DFT results

Calculations on a V_Ir^0 center (next to 8 Ir and 5 Si) in Ir3CoSi2 (Pmc2_1, No. 26) (24-atom cell) with PBEsol yield a density of states within about 0.4 eV of the Fermi energy of 0.721 states/eV per atom, a spin polarization P close to the Fermi level of -7.15 %, a cell spin magnetic moment of 1.565 Bohr magnetons and a largest local magnetic moment (spin contribution) of 0.435 Bohr magnetons.